{"compound": "ScZr3Zn8", "space_group": "P3m1", "system": "Ta substituting for Zr (next to 12 Zn and 4 Zr), 1 in 9", "method": "GGA-PBEsol", "near-Fermi-level density of states (DOS, window half-width ≈ 0.4 eV) [states/eV per atom]": 0.907}
{"compound": "CoAl2 intermetallic", "space_group": "No. 123", "system": "Al-site Sn (SnAl), substitution level 1/16", "method": "mBEEF", "near-Fermi-level density of states (DOS, window half-width ≈ 0.4 eV) [states/eV per atom]": 0.443}
{"compound": "MgTiCu4", "space_group": "P4/mmm", "system": "neutral Ti vacancy, 24-atom cell", "method": "MS1", "near-Fermi-level density of states (DOS, window half-width ≈ 0.4 eV) [states/eV per atom]": 0.467, "spin polarization P close to the Fermi level [%]": 9.48, "maximum site-projected spin moment [μB]": 0.747}
{"compound": "Ca3Zn4 intermetallic", "space_group": "No. 71", "method": "r²SCAN", "near-Fermi-level density of states (DOS, window half-width ≈ 0.4 eV) [states/eV per atom]": 0.646}
{"compound": "zirconium monosulfide", "space_group": "No. 129", "system": "Zr-site Na (NaZr), substitution level 1/16", "method": "r²SCAN", "near-Fermi-level density of states (DOS, window half-width ≈ 0.4 eV) [states/eV per atom]": 0.516}
{"compound": "Mg7InSn2 intermetallic", "space_group": "No. 139", "system": "neutral antisite Mg on the Sn sublattice (MgSn), calculated in a cell of 30 atoms", "method": "r²SCAN", "near-Fermi-level density of states (DOS, window half-width ≈ 0.4 eV) [states/eV per atom]": 0.276}
{"compound": "MAX-phase V2GaC", "system": "Ga-site Bi (Bi_{Ga}), substitution level 1/8", "method": "GGA-PBEsol", "near-Fermi-level density of states (DOS, window half-width ≈ 0.4 eV) [states/eV per atom]": 0.622}
{"compound": "SrMg6In2 intermetallic", "space_group": "No. 123", "method": "AM05", "near-Fermi-level density of states (DOS, window half-width ≈ 0.4 eV) [states/eV per atom]": 0.427}
{"compound": "manganese gold nitride Mn3AuN", "space_group": "No. 221", "system": "neutral vacant N site (VN), calculated in a cell of 35 atoms", "method": "GGA-PBEsol", "remark": "not the ground state", "near-Fermi-level density of states (DOS, window half-width ≈ 0.4 eV) [states/eV per atom]": 0.804, "spin polarization P close to the Fermi level [%]": -12.94, "M_tot per cell [μB]": 66.12, "maximum site-projected spin moment [μB]": 2.942}
{"compound": "Y6GaTe5", "space_group": "C2/m", "method": "r²SCAN", "near-Fermi-level density of states (DOS, window half-width ≈ 0.4 eV) [states/eV per atom]": 0.416}
{"compound": "CaC2-type yttrium dicarbide", "system": "C-site Se (SeC), substitution level 1/16", "method": "r2SCAN-L", "near-Fermi-level density of states (DOS, window half-width ≈ 0.4 eV) [states/eV per atom]": 0.253}
{"compound": "hafnium germanide Hf5Ge3", "space_group": "No. 193", "system": "Hf-site W (WHf) (8-fold site), substitution level 1/20", "method": "optB88-vdW", "near-Fermi-level density of states (DOS, window half-width ≈ 0.4 eV) [states/eV per atom]": 0.504}
{"compound": "Y3Te2S2", "space_group": "No. 2", "system": "neutral vacant Y site (VY) (next to 4 S and 2 Te), calculated in a cell of 35 atoms", "method": "LDA", "near-Fermi-level density of states (DOS, window half-width ≈ 0.4 eV) [states/eV per atom]": 0.180}
{"compound": "B2 PdIn", "method": "MS-B86bl", "near-Fermi-level density of states (DOS, window half-width ≈ 0.4 eV) [states/eV per atom]": 0.333}
{"compound": "vanadium palladium antimonide VPd6Sb", "space_group": "No. 123", "system": "neutral antisite Sb on the vanadium sublattice (Sb_{V}), calculated in a cell of 32 atoms", "method": "HSEsol", "near-Fermi-level density of states (DOS, window half-width ≈ 0.4 eV) [states/eV per atom]": 0.310, "spin polarization P close to the Fermi level [%]": 15.63, "M_tot per cell [μB]": 6.665, "maximum site-projected spin moment [μB]": 2.084}
{"compound": "TiW6 intermetallic", "space_group": "No. 166", "method": "LDA", "near-Fermi-level density of states (DOS, window half-width ≈ 0.4 eV) [states/eV per atom]": 0.471}
{"compound": "TaTi2Mo5 intermetallic", "space_group": "No. 69", "method": "r2SCAN+SOC", "near-Fermi-level density of states (DOS, window half-width ≈ 0.4 eV) [states/eV per atom]": 0.937}
{"compound": "fluorite-type cobalt disilicide", "space_group": "No. 225", "system": "Co-site Ir (IrCo), substitution level 1/8", "method": "HSE", "near-Fermi-level density of states (DOS, window half-width ≈ 0.4 eV) [states/eV per atom]": 0.263}
{"compound": "ZrW4O12", "space_group": "I4/mmm", "system": "Mo substituting for W, 1 in 8", "method": "r²SCAN", "near-Fermi-level density of states (DOS, window half-width ≈ 0.4 eV) [states/eV per atom]": 0.276}
{"compound": "AgSn5 intermetallic", "space_group": "No. 69", "system": "neutral vacant Sn site (VSn) (13-fold site), calculated in a cell of 24 atoms", "method": "r²SCAN", "remark": "doubtful: it relaxed to a cell whose proportions differ from the given one's by over 8%", "near-Fermi-level density of states (DOS, window half-width ≈ 0.4 eV) [states/eV per atom]": 0.426}
{"compound": "Sc3Zr", "space_group": "C2/m", "system": "neutral N interstitial, 32-atom cell", "method": "HSE", "near-Fermi-level density of states (DOS, window half-width ≈ 0.4 eV) [states/eV per atom]": 1.124}
{"compound": "W2Mo2Si6GeC9", "space_group": "No. 8", "system": "well-separated dopants", "method": "r2SCAN+SOC", "near-Fermi-level density of states (DOS, window half-width ≈ 0.4 eV) [states/eV per atom]": 0.362}
{"compound": "Ru2IrCo2 intermetallic", "space_group": "No. 160", "method": "optB86b-vdW", "near-Fermi-level density of states (DOS, window half-width ≈ 0.4 eV) [states/eV per atom]": 1.359, "spin polarization P close to the Fermi level [%]": -5.45, "maximum site-projected spin moment [μB]": 1.072}
{"compound": "MnFe2Ni intermetallic", "space_group": "No. 187", "system": "neutral antisite Fe on the Ni sublattice (FeNi), calculated in a cell of 36 atoms", "method": "N12", "near-Fermi-level density of states (DOS, window half-width ≈ 0.4 eV) [states/eV per atom]": 1.772, "spin polarization P close to the Fermi level [%]": -15.49, "M_tot per cell [μB]": 70.17, "maximum site-projected spin moment [μB]": 2.633}